First-principles data

DFT (PBE) predicts that SrLa (P-6m2) has a density of states within about 0.2 eV of the Fermi level of 1.689 states/eV per atom and a mean Fermi velocity of 2.314 10⁵ m/s.
PBEsol+D3(BJ) gives a hexagonal AuAg(11-20) slab (P-6m2) (5.8 Å film) a density of states within about 0.2 eV of the Fermi level of 0.371 states/eV per atom.
DFT-LDA gives a free-standing 2D crystal of monoclinic TaMoS4 (Pm) (1 layer) a density of states within about 0.2 eV of the Fermi level of 0.484 states/eV per atom.
BLYP gives a hcp palladium(10-10) slab (P6_3/mmc) (19.2 Å film) (remark: doubtful) a density of states within about 0.2 eV of the Fermi level of 1.893 states/eV per atom.
WC gives an orthorhombic VW3(010) slab (Cmmm) (4.4 Å film) a density of states within about 0.2 eV of the Fermi level of 1.301 states/eV per atom.
r2SCAN meta-GGA predicts that a (001)-oriented slab of elemental silver (Ag) (about 10 Å thick, with In for the outermost Ag) has a density of states within about 0.2 eV of the Fermi level of 0.399 states/eV per atom.
r²SCAN+rVV10 gives rhombohedral LiMoC2 (R-3m) a density of states within about 0.2 eV of the Fermi level of 0.333 states/eV per atom and a mean Fermi velocity of 4.624 10⁵ m/s.
revPBE predicts that the (101) surface of tetragonal dihafnium silicide (Hf2Si) (I4/mcm) (10.0 Å film) has a density of states within about 0.2 eV of the Fermi level of 0.608 states/eV per atom.
DFT (PBE) predicts that a cubic LaBi3(111) slab (Pm-3m) (8.7 Å film) has a density of states within about 0.2 eV of the Fermi level of 0.553 states/eV per atom.
DFT (PBEsol) gives an orthorhombic HfZr3N4(100) slab (Imm2) (7.9 Å film) a density of states within about 0.2 eV of the Fermi level of 0.584 states/eV per atom.
DFT (PBE) predicts that a tetragonal Cu2AlN2I(100) slab (I-4m2) (5.7 Å film) has a density of states within about 0.2 eV of the Fermi level of 0.493 states/eV per atom.
DFT (PBE) gives Fe2RhCo (P4/mmm) a density of states within about 0.2 eV of the Fermi level of 0.805 states/eV per atom, a mean Fermi velocity of 2.964 10⁵ m/s, a spin polarisation near the Fermi level of -65.68 % and a largest spin moment on one atom of 2.936 μB.
DFT-LDA predicts that aluminium (Al) has a density of states within about 0.2 eV of the Fermi level of 0.380 states/eV per atom and a mean Fermi velocity of 14.97 10⁵ m/s.
DFT (PBE) predicts that a trigonal InScNBi(11-20) slab (P3m1) (3.6 Å film) (remark: doubtful: the cells may differ in a second way, such as a distortion that only some of them made, so their differences needn't come from the stated change) has a density of states within about 0.2 eV of the Fermi level of 0.546 states/eV per atom.
DFT (PBEsol) predicts that a (0001) film of CrSn2 (about 10 Å thick) has a density of states within about 0.2 eV of the Fermi level of 0.806 states/eV per atom, a spin polarisation near the Fermi level of 5.15 % and a largest spin moment on one atom of 3.361 μB.
DFT (PBE) gives β-AgMgSb (P4/nmm) a density of states within about 0.2 eV of the Fermi level of 0.334 states/eV per atom.
DFT (PBEsol) gives an orthorhombic CoNi2Cu3(110) slab (Pmmm) (8.2 Å film) a density of states within about 0.2 eV of the Fermi level of 0.931 states/eV per atom, a spin polarisation near the Fermi level of -60.56 % and a largest spin moment on one atom of 1.807 μB.
r2SCAN meta-GGA gives the (100) surface of TiSi (Cmmm) (7.2 Å film) a density of states within about 0.2 eV of the Fermi level of 0.598 states/eV per atom.
PBE+D3(BJ) gives a free-standing 2D crystal of rhombohedral nickel monotelluride (NiTe) (R-3m) (3 layers) a density of states within about 0.2 eV of the Fermi level of 0.695 states/eV per atom.
DFT-LDA gives a monoclinic Ni3Bi4(001) slab (C2/m) (16.6 Å film) a density of states within about 0.2 eV of the Fermi level of 0.579 states/eV per atom.
DFT-LDA gives a L12 PtNi3(111) slab (6.3 Å film) (remark: doubtful) a density of states within about 0.2 eV of the Fermi level of 2.035 states/eV per atom.
r2SCAN meta-GGA gives cubic NbRu2Ti (Fm-3m) (remark: doubtful) a density of states within about 0.2 eV of the Fermi level of 0.758 states/eV per atom.
r2SCAN meta-GGA gives the (010) surface of ZrTiSi2 (Pmc21) (10.3 Å film) a density of states within about 0.2 eV of the Fermi level of 0.660 states/eV per atom.
DFT (PBEsol) gives the (100) surface of tetragonal sodium iron arsenide (NaFeAs) (P4/nmm) (5.8 Å film) (remark: doubtful) a density of states within about 0.2 eV of the Fermi level of 1.155 states/eV per atom.